Pt6MnCd5 in Immm by r2SCAN meta-GGA → cell volume per atom 16.7 A^3/atom